Simulation summary

A-type lanthana, complex formed by a H interstitial and N at the O position, charge +1, spin 1/2, on the O site with 6 La at a mean 2.73 Å, about C1 symmetry, nucleus: La with 6 O at 2.28 to 2.69 Å, 1 H at 2.52 Å and 1 N at 2.91 Å, 2.91 Å from the atom with the most spin by PBEsol on HSE06 geometries (remark: this charge is never the stable one; another electronic state than HSE06's; the isotropic part lacks core polarization) -> isotropic ¹³⁹La hyperfine coupling a -5.81 MHz, axial ¹³⁹La hyperfine coupling b (A∥ = a + 2b) 9.90 MHz